compound  space group  system  functional  result
Pt5SSe4Te5  P3m1  -  MGGAC  near-Fermi-level density of states (DOS, window half-width ≈ 0.4 eV) 0.321 states/eV per atom
TiTa6W5  Immm  neutral Ta vacancy (next to 1 Ti and 7 W), 24-atom cell  HSE06  near-Fermi-level density of states (DOS, window half-width ≈ 0.4 eV) 0.735 states/eV per atom
Pt3Ni3Ge4  Amm2  neutral Ni monovacancy (9-fold site), calculated in a cell of 30 atoms  AM05  near-Fermi-level density of states (DOS, window half-width ≈ 0.4 eV) 0.416 states/eV per atom
WSn3S5Se3  Cm  P at the S position (site 1 of 3), on 1 of 10 sublattice sites  r2SCAN  near-Fermi-level density of states (DOS, window half-width ≈ 0.4 eV) 0.314 states/eV per atom
Sc4PtCu2Al  R-3m  Ni at the Cu position, on 1 of 8 sublattice sites  PBEsol  near-Fermi-level density of states (DOS, window half-width ≈ 0.4 eV) 0.671 states/eV per atom
TiAg3Zn12  P4/mmm  In at the Ag position (site 1 of 2), on 1 of 6 sublattice sites  PBEsol  near-Fermi-level density of states (DOS, window half-width ≈ 0.4 eV) 0.344 states/eV per atom
Co7Cu  R-3m  Ga at the Co position (site 4 of 4), 14.3% Ga doping  optB88-vdW  near-Fermi-level density of states (DOS, window half-width ≈ 0.4 eV) 1.031 states/eV per atom; spin polarisation in the vicinity of the Fermi level -61.62 %; M_tot per cell 9.424 Bohr magnetons; maximum site-projected spin moment 1.650 Bohr magnetons
TiSn2TaSe3S5  Pm  -  LDA  near-Fermi-level density of states (DOS, window half-width ≈ 0.4 eV) 0.305 states/eV per atom
CaLaPt4Sn2  P-6m2  In substituting for Sn, 1 in 8  r2SCAN  near-Fermi-level density of states (DOS, window half-width ≈ 0.4 eV) 0.470 states/eV per atom
Ca3Mg8La  R3m  neutral native Ca interstitial, calculated in a cell of 48 atoms  PBEsol  near-Fermi-level density of states (DOS, window half-width ≈ 0.4 eV) 0.739 states/eV per atom
Sc3Zn4Sn2  P-62m  -  LDA  near-Fermi-level density of states (DOS, window half-width ≈ 0.4 eV) 0.483 states/eV per atom
HfW2C2  R-3m  P at the C position, on 1 of 14 sublattice sites  r2SCAN  near-Fermi-level density of states (DOS, window half-width ≈ 0.4 eV) 0.410 states/eV per atom
rock-salt HgS  -  -  mTASK  near-Fermi-level density of states (DOS, window half-width ≈ 0.4 eV) 0.360 states/eV per atom
Mg3Y3Au2Ga  P-62m  neutral Y monovacancy, calculated in a cell of 27 atoms  rev-vdW-DF2  near-Fermi-level density of states (DOS, window half-width ≈ 0.4 eV) 0.665 states/eV per atom
K2HfTaO6  Fm-3m  neutral Hf monovacancy, calculated in a cell of 40 atoms  OFR2  near-Fermi-level density of states (DOS, window half-width ≈ 0.4 eV) 0.762 states/eV per atom
Al  I4/mmm  -  LDA  near-Fermi-level density of states (DOS, window half-width ≈ 0.4 eV) 0.385 states/eV per atom
Mg2CrMn3S8  R-3m  -  MS-PBEl  near-Fermi-level density of states (DOS, window half-width ≈ 0.4 eV) 0.603 states/eV per atom; spin polarisation in the vicinity of the Fermi level -4.84 %; maximum site-projected spin moment 3.048 Bohr magnetons
La2Ti13Se12  C2/m  far configuration  r2SCAN  near-Fermi-level density of states (DOS, window half-width ≈ 0.4 eV) 0.696 states/eV per atom; pair interaction energy E_int (negative values indicate attraction) -1.442 eV
WTiMo2Se8  Pmm2  neutral Mo vacancy (site 2 of 2), 24-atom cell  rVV10  near-Fermi-level density of states (DOS, window half-width ≈ 0.4 eV) 0.552 states/eV per atom
Ta2MoPd  P4/mmm  W at the Ta position, on 1 of 16 sublattice sites  PBEsol  near-Fermi-level density of states (DOS, window half-width ≈ 0.4 eV) 0.794 states/eV per atom
Pt2Ni6Ge3Si5  Pm  neutral Si monovacancy (site 4 of 5), calculated in a cell of 32 atoms  HSE06  near-Fermi-level density of states (DOS, window half-width ≈ 0.4 eV) 0.217 states/eV per atom
Nb3S4  P63/m  As at the Nb position, on 1 of 12 sublattice sites  HSE06  near-Fermi-level density of states (DOS, window half-width ≈ 0.4 eV) 0.276 states/eV per atom
Pt4GaSn  P4/mmm  Zn substituting for Ga, 1 in 4  r2SCAN  near-Fermi-level density of states (DOS, window half-width ≈ 0.4 eV) 0.332 states/eV per atom
Hf5Ti2C7  P-1  Na at the Hf position (site 3 of 3), on 1 of 10 sublattice sites  r²SCAN+D3(BJ)  near-Fermi-level density of states (DOS, window half-width ≈ 0.4 eV) 0.254 states/eV per atom